First-principles data

Mg2NH (R-3m); HSE06; computed bandgap: 2.09 eV
LaRuIn5 (P4/mmm); PET-MAD-S 1.6 (machine-learned potential); K0: 67 GPa
Ta3CuZn2 (P4/mmm); PBEsol; density of electronic states g(E) within roughly 0.2 eV on either side of the Fermi level: 0.548 states/eV per atom; Hill-averaged shear modulus GH: 75.63 GPa; Hill-averaged Young's modulus: 199.2 GPa; elastic constant C11: 284.7 GPa; elastic constant C12: 135.2 GPa; elastic constant C13: 139.2 GPa
BaMgIn3 (I4mm); HSE06; ΔEf: -0.41 eV atom⁻¹